formula  case  functional  remark  C 1s binding energy (referenced to the vacuum level of the adsorbate-free surface, calibrated to one measured line) [eV]
aminated m-HfO$_{2}$(001) surface with bridging NH$_{2}$ and bridging OH coverages of 3.8 and 3.8 nm⁻², respectively  C atom (bonded to H and 2 C) of intact adsorbed hexafluoroacetylacetone (enol), at a coverage of 0.95/nm²  PBEsol ΔSCF on r2SCAN+rVV10 geometries  its lab check passed, but had no case like this; the surface is metastable, as it has a lower form; at best metastable, as a reacted form is lower; a bond of the surface opens  289.05
silanol-terminated SiO$_{2}$ (α-cristobalite, (101) face) with 4.9 single ≡Si–OH sites per nm²  C atom (in C4H10AlO3; bonded to 2 H, O and C) of the adsorbed product of the step O-AlEt2* + O3 → O-AlEt(OOOEt)* (earlier: AlEt3 monomer binds at O-H and loses Et as C2H6), at a coverage of 0.61/nm²  PBEsol ΔSCF on r2SCAN+rVV10 geometries  its lab check passed, but had no case like this; the product may have lower forms  291.32